K2SnF6 (P-3m1) by r²SCAN, of the electrons alone, at long wavelengths => index of refraction 1.435, birefringence 0.012
cubic potassium hexafluorosilicate by r²SCAN, of the electrons alone, at long wavelengths => index of refraction 1.365, birefringence 0.000; vs experiment: refractive index = 1.34 (hieratite, at 589 nm)
lithium hexafluorostannate (P-31m, trigonal) by r²SCAN, of the electrons alone, at long wavelengths => index of refraction 1.473, birefringence 0.003
potassium hexafluorocobaltate(III) (Fm-3m, cubic) by r²SCAN, of the electrons alone, at long wavelengths => index of refraction 1.470, birefringence 0.000
lithium hexafluorotantalate (Fm-3m, cubic) by PBEsol, of the electrons alone => index of refraction 1.431, birefringence 0.000